compound	case	theory	quadrupole coupling eQVzz/h of ¹¹⁵In [MHz]	field-gradient asymmetry η	net spin on the atom (in its Voronoi cell) [electrons]	net s spin on the atom (in its PAW sphere) [electrons]	net p spin on the atom (in its PAW sphere) [electrons]
cubic diindium trioxide	substitutional Co impurity at the In site (Co_In), charge -1, spin 3/2, on the In site with 6 O at a mean 2.19 Å, about C2 symmetry, nucleus: In with 6 O at 2.11 to 2.25 Å, 3.83 Å from the atom with the most spin, mean of 2 alike	HSE06	132	0.73	0.002	0.001	0.001